{"compound": "NH3 + bare TiN(111) (Ti-terminated) system", "system": "undissociated, 1.08 molecules/nm²", "method": "r2SCAN+rVV10", "remark": "the slab's magnetism is unchecked; the slab's magnetism is probably much exaggerated", "min. d(N–Ti), adsorbate N to surface Ti [Å]": 2.25, "maximum adsorption-induced N–H bond length change [Å]": 0.004}
{"compound": "NH3 on fluorinated rutile TiO2(110) (5.2 terminal F and 5.2 bridging F per nm²)", "system": "undissociated, 0.87 molecules/nm²", "method": "r2SCAN+rVV10", "remark": "the surface is metastable, as it has a lower form", "min. d(N–Ti), adsorbate N to surface Ti [Å]": 2.23, "N-H(ads)···F hydrogen bond length (shortest, H···F) [Å]": 2.02, "maximum adsorption-induced N–H bond length change [Å]": 0.004}
{"compound": "SiH2N(CH3)2 adsorbed on the Si/Ti termination of Ti5Si3(0001)", "method": "rev-vdW-DF2", "remark": "the program warned about an electronic state", "minimum bond length from adsorbed-species nitrogen to surface titanium [Å]": 2.35, "minimum bond length from adsorbed-species silicon to surface titanium [Å]": 2.50, "length of the C–N bond in the adsorbed state [Å]": 1.48, "length of the N–Si bond in the adsorbed state [Å]": 1.80, "length of the Si–H bond in the adsorbed state [Å]": 1.56}
{"compound": "tBuNH2 adsorbed on bare C54-TiSi2(001)", "system": "undissociated, 0.64 molecules/nm²", "method": "rev-vdW-DF2", "remark": "the thin slab distorts; the surface is metastable, as it has a lower form", "min. d(N–Ti), adsorbate N to surface Ti [Å]": 2.29}